[ωB97M-V//r²SCAN+rVV10] AlCl₃ adsorbed on bare hexagonal La₂O₃(0001), coverage 0.83 × 10¹⁴ cm⁻², molecular state (remark: not checked against measurements; counts from the monomer, though the vapour can be largely dimers): adsorption energy, negative when adsorption is favourable = -3.63 eV
[LAK on r²SCAN geometries] amorphous In-Ga oxide (In:Ga = 3:1), O atom (neighbours Ga at 1.86 Å (which has 4 O), In at 2.07 Å (5 O), In at 2.08 Å (5 O); 3.33 Å from the defect) at an O vacancy holding one H (charge +1; as H on metal; the missing O was bonded to 3 In and 1 Ga; nearest metals In at 2.1 Å, In at 2.4 Å, In at 2.5 Å, Ga at 3.2 Å and Ga at 3.4 Å) (remark: such values missed their lab check; a learned potential made the glass; includes a lasting rearrangement of the glass): ¹⁷O quadrupolar coupling constant C_Q = 3.39 MHz, EFG tensor asymmetry = 0.58
[optB88-vdW//rev-vdW-DF2] decomposition of chemisorbed or physisorbed Rh(CH₂CHCH₂)(CO)₂ to surface-bound Rh(CH₂CHCH)(CO)₂ and H on Al/Rh-terminated RhAl(110) (remark: this method puts whole depositions too far uphill): surface reaction energy ΔE, each adsorbate in its own cell = 0.15 eV
[r2SCAN meta-GGA] a-InGaZnO (In:Ga:Zn = 4:1:1), O atom (bonded to 2 In and 1 Ga; 3.84 Å from the defect) at an O vacancy holding one H (charge -1; as H on metal; the missing O was bonded to 2 In, 1 Ga and 1 Zn; nearest metals Zn at 1.8 Å, In at 1.8 Å, Zn at 2.5 Å, In at 2.7 Å and In at 3.5 Å) (remark: such values missed their lab check; a learned potential made the glass; it may ionize in a larger cell; metals trap two of the electrons, and in HSE06 such forms are almost never as stable as charge +1): ¹⁷O quadrupolar coupling constant C_Q = 4.94 MHz, EFG tensor asymmetry = 0.41
[r²SCAN with a full core hole] a-InGaZnO (In:Ga:Zn = 2:1:1), O atom (of a hydroxyl; neighbours Ga at 1.87 Å (which has 4 O), Ga at 1.94 Å (6 O); H at 1.007 Å; 1.01 Å from the defect) at interstitial H (charge +1; as a hydroxyl; nearest metals Ga at 2.3 Å, In at 2.4 Å, Ga at 2.5 Å, Ga at 2.8 Å and In at 3.0 Å), smeared by 1 eV, energy axis anchored to the peak position measured for ZnO (remark: such values missed their lab check; a learned potential made the glass): X-ray absorption onset E_onset at the O K edge (0.25 Mb criterion) = 534.26 eV, normalized first moment of the O K-edge XAS spectrum over 528–548 eV = 540.12 eV, photon energy of the 1st of 2 absorption maxima at the oxygen K edge = 537.7 eV, position of the 2nd of 2 oxygen K-edge absorption peaks = 539.5 eV
[ωB97X-D3(BJ)] gaseous MoCpBr⁻, doublet, anion of: bromo(cyclopentadienyl)molybdenum: E_ZPE = 2.262 eV
[DD-r²SCAN] zinc-blende SiGe (F4̄3m), Pt-on-Si substitution (PtSi), alloy with ordered site occupancies, energetically preferred defect structure taken separately for each charge (remark: the same atoms are lower as another defect; the spin is unsure; not checked against measurements): acceptor ionization energy (1−/0) = 0.74 eV, pressure dependence of the (0/-1) level above EV, d(ET − EV)/dP = 4 meV/GPa, pressure coefficient of EC − ε(0/-1) = -20 meV/GPa
[ωB97M-V//ωB97X-D3(BJ)] gaseous Mo(NtBu)2Me⁻, anion of: bis(tert-butylimido)(methyl)molybdenum (remark: a ground state's spin is unsure): spin multiplicity of the ground state = 1